Calculated properties

r2SCAN meta-GGA gives Ca$_3$Pd$_2$Ag(103) surface [P4/mmm, tetragonal] (terminated by Ca$_3$Pd$_2$Ag over Ca$_3$Pd$_2$Ag) an outer atoms move out from slab middle (Pd) of -0.38 Å and an outer atoms move out from slab middle (Ag) of -0.04 Å.

r2SCAN meta-GGA gives Na on Zn's site next to a vacancy of Zn in wurtzite ZnO [P63mc] (remark: the host may rearrange around Na_Zn–v_Zn(0)) a metastable transition level above valence band (0/-1) of 0.15 eV.